We ran r²SCAN+rVV10 on monoclinic TaCs₂I₄Br₂ [C2/m] and found that its quadrupole coupling size (Ta) is 731 MHz, its highest NQR line (Ta) is 157 MHz, its field gradient Vzz (Br) is 14.8 ×10²¹ V/m², its field gradient's asymmetry (Br) is 0.01, its quadrupole coupling size (Br) is 111 MHz and its highest NQR line (Br) is 55.4 MHz.
When tetragonal SnPd₅Se [P4/mmm] is calculated with DFT-r2SCAN, the mean interband ε2 from 800 to 2500 nm is 30.
We ran DFT-r2SCAN on Ba4LuIr3O12 [R-3m] and found that its largest spin moment within a sphere is 0.45 μB.
When monoclinic Pu₂Br₃F₂ [C2/m] is calculated with r²SCAN+U, the sizes of spin moments (with spin-orbit coupling, Pu) is 4.65 μB and the net spin moment (with spin-orbit coupling) is 10.72 μB per formula unit.
When SrO [P63/mmc] is calculated with DFT-r2SCAN, the distance to the next valence band is 0.21 eV.
We ran DFT-r2SCAN on monoclinic Al₃NiCa [P2₁/m] and found that its reflectance (450 nm) is 52 %, its reflectance (550 nm) is 56 %, its reflectance (633 nm) is 56 % and its reflectance (650 nm) is 56 %.
We ran DFT-r2SCAN on hexagonal In₄Au₆Ba [P-6] and found that its interband ε2 (3 eV) is 8.3 and its interband ε2 (5 eV) is 3.8.
We ran r²SCAN+U on monoclinic FeCu₃Fr₂F₁₂ [C2/m] and found that its energy of formation is -2.33 eV per atom.
We ran DFT-r2SCAN on CaZnF4 [Cmc21] and found that its hole mass (along a) is 1.2 m_e and its hole mass (along c) is 13 m_e.
When Pt2Cu5Au2 [C2/m] is calculated with DFT-r2SCAN, the absorption of a small sphere in water (400 to 700 nm) is 20 μm²/μm³ and the absorption of a small sphere in water (700 to 1350 nm) is 4.4 μm²/μm³.
We ran DFT-r2SCAN on orthorhombic Al₄ZnZr [Cmmm] and found that its plasma frequency is 4.36 eV, its rms Fermi velocity is 5.41 ×10⁵ m/s, its resistivity times mean free path is 15.2 ×10⁻¹⁶ Ω m², its lowest plasma frequency is 3.50 eV, its highest plasma frequency is 5.17 eV and its resistivity times mean free path along best axis is 11.7 ×10⁻¹⁶ Ω m².
We ran DFT-r2SCAN on cubic MoMgRa₂O₆ [Fm-3m] and found that its highest NQR line (O) is 0.379 MHz.
We ran r²SCAN shifted to the HSE06 gap on monoclinic BaNbO₆As [P2₁/c] and found that its refractive index at long wavelengths is 1.85, its electronic permittivity is 3.41, its refractive index at 589 nm is 1.88, its birefringence at long wavelengths is 0.088, its birefringence at 589 nm is 0.096 and its Abbe number is 38.
We ran DFT-HSE06 on monoclinic AgMnP₂O₈ [C2/m] and found that its calculated band gap is 1.77 eV.
When Rb2CuCl4 [Cmce] is calculated with r²SCAN+rVV10, the elastic constant (C11) is 50.7 GPa, the elastic constant (C12) is 13.7 GPa, the elastic constant (C13) is 13.7 GPa, the elastic constant (C22) is 35.2 GPa, the elastic constant (C23) is 10.0 GPa and the elastic constant (C33) is 35.2 GPa.
When trigonal Bi₂PdRh [P-3m1] is calculated with DFT-r2SCAN, the field gradient Vzz (Rh) is -2.04 ×10²¹ V/m², the field gradient's asymmetry (Rh) is 0.00, the field gradient Vzz (Pd) is -5.80 ×10²¹ V/m², the field gradient's asymmetry (Pd) is 0.00, the quadrupole coupling size (Pd) is 92.5 MHz and the highest NQR line (Pd) is 27.8 MHz.
We ran DFT-HSE06 on monoclinic CrYCsCl₆ [C2] and found that its calculated least direct gap is 3.44 eV.
We ran r²SCAN+rVV10 on orthorhombic VBa₃S₅ [Pnma] and found that its nearest neighbours (V–S) is 2.17 Å and its nearest neighbours (Ba–S) is 3.05 Å.
We ran DFT-r2SCAN on orthorhombic AuNi₂Sr₂ [Immm] and found that its quadrupole coupling size (Ni) is 11.4 MHz and its highest NQR line (Ni) is 5.72 MHz.
When monoclinic AuSbO₃ [C2/m] is calculated with DFT-r2SCAN, the resistivity times mean free path along worst axis is 871 ×10⁻¹⁶ Ω m².
We ran DFT-r2SCAN on hexagonal GaCoNb [P-62m] and found that its volume is 14.1 Å³ per atom.
When Ba3ScBi3 [P21/c] is calculated with r²SCAN+rVV10, the mean Bader basin volume (Ba) is 32.6 Å³, the mean Bader basin volume (Sc) is 14.2 Å³ and the mean Bader basin volume (Bi) is 61.3 Å³.
We ran DFT-r2SCAN on tetragonal Al₄Pd₃Ni [P4/mmm] and found that its shear modulus is 63.3 GPa, its Young's modulus is 169 GPa, its Poisson ratio is 0.34, its density is 7.42 g/cm³, its hydrostatic bulk modulus is 173 GPa and its universal anisotropy index is 1.7.
We ran DFT-r2SCAN on CaRhPdSn2 [P4/nmm] and found that its volume is 21.7 Å³ per atom.
We ran DFT-r2SCAN on trigonal Pt₈Y₃La [P3m1] and found that its electrons per atom (filled shells, La 5d) is 2.3, its band centre from the Fermi level (filled shells, La 5d) is -3.23 eV, its electrons per atom (filled shells, La 4f) is 0.2, its band centre from the Fermi level (filled shells, La 4f) is -2.49 eV, its electrons per atom (filled shells, Y 4d) is 2.0 and its band centre from the Fermi level (filled shells, Y 4d) is -3.08 eV.
When tetragonal Au₄La₂Ge₃Sb [P-4m2] is calculated with DFT-r2SCAN, the states at the Fermi level per eV per atom of its element (La 5d) is 0.60, the states at the Fermi level per eV per atom of its element (La 4f) is 0.13, the states at the Fermi level per eV per atom of its element (Au 5d) is 0.12, the states at the Fermi level per eV per atom of its element (Ge 4s) is 0.037, the states at the Fermi level per eV per atom of its element (Ge 4p) is 0.47 and the states at the Fermi level per eV per atom of its element (Sb 5s) is 0.086.
We ran r²SCAN+U+rVV10 on trigonal MoAgRbCl₆ [P312] and found that its energy of formation is -1.23 eV per atom.
When Y6Pt2Se3S [C2/m] is calculated with DFT-HSE06, the calculated band gap with spin-orbit coupling is 0.00 eV.
We ran DFT-r2SCAN on monoclinic InAg₂KF₆ [P2₁/c] and found that its electron mass (along b) is 0.50 m_e, its electron mass (at 3° from the normal to the bc plane) is 0.52 m_e and its electron mass (at 3° from c) is 0.54 m_e.
We ran r²SCAN+U on trigonal Pu₂MgBa₃O₉ [P-3m1] and found that its nearest neighbours (Pu–O) is 2.09 Å, its nearest neighbours (Mg–O) is 2.13 Å and its nearest neighbours (Ba–O) is 2.92 Å.
We ran r²SCAN+rVV10 shifted to the HSE06 gap on orthorhombic MgTe (magnesium telluride) [Cmcm] and found that its refractive index at 589 nm (along a) is 2.33, its refractive index at 589 nm (along b) is 2.29 and its refractive index at 589 nm (along c) is 2.37.
We ran r²SCAN+rVV10 on tetragonal Bi₄Zr [I-42m] and found that its width of hyperbolic range is 0.00 eV and its mean interband ε2 from 800 to 2500 nm is 45.